Computed values

| Compound | Symmetry | observed | Theory | Result |
|---|---|---|---|---|
| GaHf3N2 | P63/mmc | - | r2SCANh | mass density 12.48 g cm⁻³; energy above the convex hull of competing phases 59 meV/atom |
| α-magnesium sulfate | - | density 2.96 g/cm³ (orthorhombic); MgSO4 (phase not stated): cohesive energy 4.668 eV per atom (from formation enthalpy) | r2SCAN+rVV10 | mass density 3.07 g cm⁻³; energy above the convex hull of competing phases -92 meV/atom; cohesive energy (E_coh) 4.89 eV per atom |
| CrB-type LaGa | - | - | DFT (r2SCAN) | mass density 6.17 g cm⁻³; energy above the convex hull of competing phases -14 meV/atom; cohesive energy (E_coh) 4.08 eV per atom; electronic DOS g(E_F) 0.65 per eV per atom |
| ErNbN2 | P63/mmc | - | DFT (r2SCAN) | mass density 10.05 g cm⁻³; energy above the convex hull of competing phases -34 meV/atom |